Calculated properties

formula, theory, remark, Ti-N bond length within the adsorbate [Å], longest N-H bond length within the adsorbate [Å]
Ti(NH2)(HI)(ads) on TiN(100) with N/Ti termination, rev-vdW-DF2, "some starts fell apart, so it may be short-lived", 2.02, 1.03